Computed values

With r²SCAN, we obtain for Sc diffusion via vacancies in ruthenium silicide RuSi (Pm-3m, cubic) (occupying the Si lattice site, associated with a missing Si atom) a Bader charge of Sc (in the lowest state) of 1.48 e, a magnetic moment of Sc (in the lowest state) of 0 μB, a relaxation volume (in the lowest state) of -0.9 Å³, a shortest Sc-Ru distance (in the lowest state) of 2.58 Å and a shortest Sc-Si distance (in the lowest state) of 2.89 Å.
Calculations on a Sc-for-Ni substitution (ScNi) in nickel silicide NiSi (Pnma, orthorhombic) with r²SCAN yield a Bader charge of Sc of 1.40 e, a magnetic moment of Sc of 0 μB, a relaxation volume of 13.7 Å³, a shortest Sc-Si distance of 2.50 Å and a shortest Sc-Ni distance of 2.59 Å.
Calculations on the Sc-F pair (ScSi–FC) in 4H-SiC (P63mc, hexagonal) (4H polytype, charge 0, on the C site with 4 Si at 1.89 Å and the Si site with 4 C at 1.89 to 1.90 Å, atom: Sc with 1 F at 2.01 Å and 3 C at 2.11 to 2.12 Å, part of the defect) with r²SCAN yield a Bader charge of Sc (ground state) of 1.74 e.